compound, symmetry, method, volume per atom [Å³ per atom]
monoclinic In₃NPAs, Cm, MACE-MPA-0+D3(BJ) (machine-learned potential), 22.4